[DFT-LDA] AgHg2BSe4 (I-4), (100) surface, 11.5 Å film (remark: doubtful: it includes the strain energy of another functional's geometry): γ_surf = 0.58 J m-2
[HSE06 hybrid DFT] PdFr2Br6 (Fm-3m), neutral vacant Br site, 36-atom cell, chemical potentials of the pure elements (remark: doubtful: it includes the strain energy of another functional's geometry): E_f = 0.54 eV